At the r2SCAN+D4, with independent particles level, Bi2TeS5 in Cmcm (gap: own, wavelength: 365, period: 100, width: 30, height: 150) shows a film RI at 365 nm of 2.88 and a k (film, λ = 365 nm) of 2.12.
At the r2SCAN, with independent particles level, CuMgS3 in C2/c (gap: own, wavelength: 365, period: 100, width: 30, height: 150) shows a film RI at 365 nm of 2.57 and a k (film, λ = 365 nm) of 0.82.